First-principles data

| crystal | symmetry | case | theory | remark | result |
|---|---|---|---|---|---|
| monoclinic Sc5SiSeS3 | Cm, no. 8 | - | AM05 | - | density of states within about 0.4 eV of the Fermi level 0.442 states/eV per atom |
| tetragonal Ir4BaGe6 | I-42m, no. 121 | - | HSE06 | - | density of states within about 0.4 eV of the Fermi level 0.166 states/eV per atom |
| Pt | - | Sn at a substitutional site (SnPt), 1 of 27 replaced | HSE06 | - | density of states within about 0.4 eV of the Fermi level 1.076 states/eV per atom |
| tetragonal InAuNi2 | P4/mmm, no. 123 | neutral Ni monovacancy (VNi), 32-site supercell | PBEsol | doubtful: the average over energy may be far from the value at the Fermi level itself, and can even change the other way | density of states within about 0.4 eV of the Fermi level 0.577 states/eV per atom |
| cubic IrTa3 | Pm-3n, no. 223 | Pt at the Ir position (PtIr), 1 of 8 replaced | OFR2 | - | density of states within about 0.4 eV of the Fermi level 0.606 states/eV per atom |
| Hf2Ge | I4/mcm | Al substituting for Ge, 1 in 8 | r2SCAN+SOC | - | density of states within about 0.4 eV of the Fermi level 0.453 states/eV per atom |
| hexagonal MoTi2C2Si | P63mc, no. 186 | neutral C monovacancy (VC) (next to 6 Ti), 48-site supercell | LDA | - | density of states within about 0.4 eV of the Fermi level 0.382 states/eV per atom |
| Ba2GaSn6 | Fm-3m | Al substituting for Ga, 1 in 4 | vdW-DF-cx | - | density of states within about 0.4 eV of the Fermi level 0.544 states/eV per atom |
| Mn3Fe4Pd3Ni4 | P4mm | Cu substituting for Ni (site 4 of 4), 25% Cu | r2SCAN | - | density of states within about 0.4 eV of the Fermi level 0.681 states/eV per atom; spin polarisation near the Fermi level -57.60 %; net spin moment of the cell 27.55 μB; largest spin moment on one atom 4.126 μB |
| Yb3Pd4 | R-3 | neutral Yb-on-Pd antisite (site 1 of 3), 28-atom cell | BEEF-vdW | - | density of states within about 0.4 eV of the Fermi level 0.358 states/eV per atom |
| trigonal IrTiSi | P31m, no. 157 | neutral Ti monovacancy (VTi), 27-site supercell | r2SCAN | doubtful: the average over energy may be far from the value at the Fermi level itself, and can even change the other way | density of states within about 0.4 eV of the Fermi level 0.514 states/eV per atom |
| monoclinic AlTaB | C2/c, no. 15 | - | HSE06 | - | density of states within about 0.4 eV of the Fermi level 0.272 states/eV per atom |